{"compound": "AuCuS", "space_group": "Cmcm", "method": "optPBE-vdW", "computed band gap [eV]": 0.22}
{"compound": "WCo3Si5", "space_group": "I-4m2", "method": "r2SCAN+rVV10", "volume [Å³/atom]": 13.1}
{"compound": "Ni2O10P2U", "space_group": "P-1", "method": "HISS", "computed band gap [eV]": 4.87}
{"compound": "CoNiAl2", "space_group": "P4/mmm", "method": "HSE06 hybrid DFT", "remark": "without LO-TO splitting", "top optical phonon [cm-1]": 398}
{"compound": "Na2S3Si", "space_group": "Cmc21", "method": "HSE06 hybrid DFT", "density [g/cm³]": 1.960, "mean distance to the nearest neighbour [Å]": 2.336, "lattice constant a [Å]": 12.96, "lattice constant b [Å]": 7.670, "lattice constant c [Å]": 5.801, "mean distance from the Na site to its 4 nearest neighbours [Å]": 2.828}
{"compound": "Ca2CoPt3", "space_group": "C2/m", "method": "GGA-PBEsol", "bulk modulus [GPa]": 136}
{"compound": "CuBr", "space_group": "P63mc", "system": "at 3 GPa", "method": "GGA-PBEsol", "mean electron mass [m_e]": 0.13, "experiment": "CuBr (cubic (Td), F-43m) at ambient pressure: electron mass = 0.25 m_e (single crystal)"}
{"compound": "C6H6N2OSe2", "space_group": "P21", "method": "r2SCAN+D3(BJ)", "remark": "doubtful", "mean electron mass [m_e]": 5.32}
{"compound": "C3NSi2Ti8", "space_group": "Cm", "system": "[001], [010] shear strain component = +1.5%", "method": "PET-OMat-S (machine-learned potential)", "energy relative to the unstrained cell [meV/atom]": 1.215, "shear stress [GPa]": 2.044}
{"compound": "CN2Nb2W2", "space_group": "C2", "system": "ordered, space group C2", "method": "GGA-PBEsol", "density of states within about 0.4 eV of the Fermi level [states/eV per atom]": 0.357, "energy relative to the Imm2 order [meV/atom]": -10.73}
{"compound": "Ti6CrSb2", "space_group": "Amm2", "method": "WC", "computed band gap [eV]": 0.00}
{"compound": "CuLiMgSSnTe3", "space_group": "P1", "method": "LMBJ", "remark": "doubtful", "mean electron mass [m_e]": 0.45}